Mo [Im-3m, cubic], under uniaxial compression along [110], all other stress components relaxed by RPBE => true compressive stress at 0.8% compression 2.25 GPa, true compressive stress at 2% compression 5.74 GPa, true compressive stress at 4% compression 11.6 GPa, true compressive stress at 6% compression 17.6 GPa, true compressive stress at 8% compression 23.2 GPa, true compressive stress at 10% compression 27.9 GPa